| Crystal | Space group | Method | Remark | net spin moment [Bohr magnetons per atom] |
|---|---|---|---|---|
| Dy4Pt4BiSb3 | P-43m, no. 215 | hybrid DFT (HSE06) | - | 1.65 |
| CrAu5 | C2/m, no. 12 | HISS | not the ground state | 0.77 |